Calculated properties

At the HSE06 ΔSCF on r²SCAN+rVV10 geometries level, a surface Hf atom (bonded to 5 O, and to O of the adsorbate; 1.7 Å below the adsorbate-free surface's top heavy atom) beside intact adsorbed MeOH on bare a-HfO₂ (surface concentration Γ = 0.84 nm⁻²) (remark: its lab check passed, but had no case like this; one small patch, and a learned potential made the glass; its calibration, in a metal, may not carry over; at best metastable, as a reacted form is lower; less sure for a transition metal in a compound) shows a core-level Hf 4f7/2 binding energy (from the vacuum level of the adsorbate-free surface, calibrated to one measured line) of 22.35 eV.